Computed values

At the r²SCAN molecular dynamics level, the recoil ejection of HfF from the surface of rearranged form of amorphous HfO2 with F, then modified (O replaced by 2 F: 1.7 per nm²) (kick along the outward normal to the group HfF as a whole, which has 1 Hf-O and 6 Hf-F bonds to the surface and whose Hf lies 1.76 Å below the highest atom, 1.19 nm² cell at 0 K) (remark: not checked against measurements; it probably comes clear as an ion, and the cost of making it neutral is counted; may be off, as the trajectory didn't conserve energy well; a learned potential made the glass) shows an estimated residual outward kinetic energy of HfF5 after escape, for a recoil energy of 16.27 eV of 0.61 eV.